First-principles data

crystal	space group	system	method	result	expt.
(11-20) ordered InP0.5Sb0.5 surface	P3m1	6.7 Å film	r2SCAN	surface energy σ 0.45 J m-2	-
TiGa3	Pm-3m	(111) surface, 9.1 Å film	r2SCAN	surface energy σ 0.49 J m-2	-
(11-20) ZnSiPAs surface	R3m	7.7 Å film	LDA	mean nearest-neighbour distance 2.239 Å; z_max − z_min of the slab's atomic positions 6.529 Å; shortest nearest-neighbor distance 2.128 Å	-
Mo2SBr2	Cmcm	Se-on-Br substitution (2-fold site), 1 in 12	r²SCAN+D3(BJ)	cell length a 17.38 Å; b 6.577 Å; lattice parameter c 11.84 Å; mean dopant–neighbour distance over the 2 closest atoms 2.539 Å; ΔV_atom/V_atom -1.671 %	-
(11-20) magnesium metasilicate ilmenite surface	-	7.1 Å film	LDA	surface energy σ 1.77 J m-2	-
wurtzite GaN	P63mc	-	LDA	computed max. energy gap near E_F 1.843 eV; computed energy gap between occupied and unoccupied states 1.843 eV	band gap 3.42 eV (wurtzite, 300 K)
YAl2N3	Cmc21	(110) surface, 15.0 Å film	PBE	E_vac − E_VBM 3.69 eV	-
(111) antifluorite lithium telluride surface	-	14.9 Å film	PBEsol	surface energy σ 0.27 J m-2	-